Crystal & Case & Method & Remark & Initial-state O 1s binding-energy shift (relative to its element's mean in the defect-free film) [eV] & Initial-state O 1s binding-energy shift (relative to the same atom without the defect) [eV] \\
\hline
low-density a-InGaZnO$_4$ (ρ = 5.24 g/cm³) & O atom (bonded to 1 In and 2 Ga; 3.71 Å from the defect) at interstitial H (charge +1; as a hydroxyl; nearest metals Zn at 2.5 Å, In at 2.7 Å, Ga at 3.2 Å, Ga at 3.4 Å and Zn at 3.5 Å) & r²SCAN & not checked against measurements; a learned potential made the glass; without the cell's charged background, about 0.2 eV higher per unit of positive charge; with the core hole its sign may differ & 0.47 & 0.07 \\